Calculated properties

When a neutral S-site vacancy (site 1 of 3) in Zn6S5Se (C222) (24-atom supercell, referenced to the pure elements) is calculated with PBEsol, the energy of formation is 3.78 eV.

When orthorhombic copper germanate (Pmma) is calculated with TM, the largest atomic spin magnetic moment is 0.669 μB.

We ran r2SCAN on substitutional Mn on the vanadium site in NbVP (P31m) (1 of 9 replaced) and found that its DOS within ~0.4 eV of E_F is 0.549 states/eV per atom.

We ran HSE06 on a film, in (11-20) orientation, of MnCuGa (thickness ≈ 8 Å, Ag substituted for the outermost Cu) and found that its DOS within ~0.2 eV of E_F is 0.303 states/eV per atom, its spin polarization near the Fermi level is -29.01 % and its largest atomic spin magnetic moment is 4.153 μB.

When substitutional P on the N site in MgGa2GeN4 (I-42m) (1 of 20 replaced) is calculated with HSE06, the calculated largest gap near E_F is 2.825 eV and the calculated E_LUMO − E_HOMO is 2.825 eV.

When Ta8CrCo15 (R-3m) is calculated with PBEsol, the a is 9.437 Å and the unit-cell edge length c is 11.46 Å.

We ran PBEsol on a neutral Ge vacancy in Ti5Ge2Sb (I4/mcm) (32-atom cell) (remark: doubtful: it relaxed to a cell whose proportions differ from the given one's by over 8%) and found that its DOS within ~0.4 eV of E_F is 1.049 states/eV per atom.

We ran mBEEF on a neutral O vacancy (3-fold site) in LiMnPO4 (Cmcm) (28-atom cell, from the pure elements) (remark: not the ground state; doubtful: it includes the strain energy of another functional's geometry) and found that its energy of formation is 5.05 eV.

We ran HSE06 on the (11-20) facet of calcium ruthenium trioxide (CaRuO3) (R-3c) (d_slab = 8.2 Å) (remark: doubtful: it includes the strain energy of another functional's geometry) and found that its surface formation energy is 1.05 J m⁻².

We ran PBEsol on a film, in (111) orientation, of Y2FeGa6 (thickness: approx. 15 Å, indexing: ordered cell, substitution: Zn for outermost Ga) and found that its mean NN distance is 2.526 Å, its distance between the outermost atomic planes is 12.77 Å and its distance from a substituted site to the nearest host atom in the film is 2.394 Å.

We ran PBEsol on RuCoNi2 (P-6m2) and found that its DOS within ~0.4 eV of E_F is 1.343 states/eV per atom, its spin polarization near the Fermi level is -30.48 %, its Voigt–Reuss–Hill shear modulus is 105.1 GPa, its Young's modulus (Voigt–Reuss–Hill average) is 277.1 GPa, its elastic stiffness coefficient c11 is 412.6 GPa and its elastic stiffness coefficient c12 is 206.5 GPa.

We ran LDA on Ge substituting for Ga in a sheet of GaBNP (1 in 8) and found that its WF is 3.95 eV.

We ran PET-OMat-S (machine-learned potential) on MnGeS4 (C2/m) (remark: doubtful: it includes the strain energy of another functional's geometry) and found that its formation energy per atom is -0.40 eV per atom.

We ran HSE06 on substitutional As on the Sb site in Sb2Se2Te (R-3m) (1 of 14 replaced) and found that its calculated largest gap near E_F is 0.952 eV and its calculated E_LUMO − E_HOMO is 0.952 eV.

When the (10-10) facet of Na3Ba3As2Bi (P-62m) (d_slab = 14.2 Å) is calculated with PET-OMat-S (machine-learned potential), the surface formation energy is 0.42 J m⁻².

We ran HISS on Mg4Ag3 (I4/mmm) and found that its calculated band gap E_g is 0.00 eV.

We ran PBEsol on a film, in (311) orientation, of ytterbium trialuminide (YbAl3) (roughly 8 angstroms thick) and found that its WF is 3.53 eV.

We ran r²SCAN+D3(BJ) on a sheet of VTeSe4 (P-1) (2 layers) and found that its WF is 5.12 eV.

When the (10-10) facet of Co5Al (P-62m) (d_slab = 14.9 Å) is calculated with SevenNet-0 (machine-learned potential), the surface formation energy is 2.19 J m⁻².

We ran SCAN+rVV10 on the (100) surface of SrMnSb2 (P4/nmm) (8.7 Å film) (remark: not the ground state; doubtful: it includes the strain energy of another functional's geometry) and found that its surface formation energy is 0.89 J m⁻².

When a neutral In-on-Pt antisite (site 2 of 4) in Ti2Pt9In (P4/mmm) (24-atom cell, from the pure elements) is calculated with PBEsol, the energy of formation is 0.98 eV.

We ran HSE06 on the (001) facet of ScSe2 (C2/m) (d_slab = 15.7 Å) and found that its EA is 4.12 eV.

When Cs2Mo3As3 (P-6m2) is calculated with r2SCAN, the a is 10.86 Å and the unit-cell edge length c is 4.455 Å.

We ran PBEsol on the (100) surface of Ag2CuInS4 (I-4) (14.0 Å film) and found that its DOS within ~0.2 eV of E_F is 0.496 states/eV per atom.

We ran HSE06 on a neutral Nb self-interstitial in NbMnAu2 (P4/mmm) (32-atom supercell, referenced to the pure elements) (remark: doubtful: it includes the strain energy of another functional's geometry) and found that its energy of formation is 7.23 eV.

When a neutral Co vacancy in Co2Al3 (I4/mmm) (25-atom cell, Al-rich) is calculated with HSE06 (remark: doubtful: it includes the strain energy of another functional's geometry), the energy of formation is 0.64 eV.

We ran HSE06 on Nb4VGe3 (I4/mcm) and found that its calculated band gap E_g is 0.00 eV.

When substitutional La on the Sr site in Sr2PdCuAs2 (P-6m2) (1 of 8 replaced) is calculated with vdW-DF-cx (remark: doubtful), the DOS within ~0.4 eV of E_F is 0.216 states/eV per atom.

When the (010) facet of Pt5Cu (Cmmm) (d_slab = 17.4 Å) is calculated with r2SCAN, the DOS within ~0.2 eV of E_F is 1.028 states/eV per atom.

We ran LDA on Zr8Ni2AlGa (P422) (remark: doubtful: it includes the strain energy of another functional's geometry) and found that its mixing energy relative to Zr4NiAl and Zr4NiGa in the P4/mcc structure is -2.140 meV atom⁻¹.

We ran r2SCAN on the (110) facet of HfTaC2 (P4/nmm) (d_slab = 9.0 Å) and found that its DOS within ~0.2 eV of E_F is 0.204 states/eV per atom.

We ran r2SCAN on a neutral Zr-site vacancy (site 2 of 2) in Zr3Pd12In (P4/mmm) (32-atom simulation cell) and found that its average outward relaxation of the first-neighbor shell around the defect is -0.032 Å and its largest host-atom relaxation distance is 0.173 Å.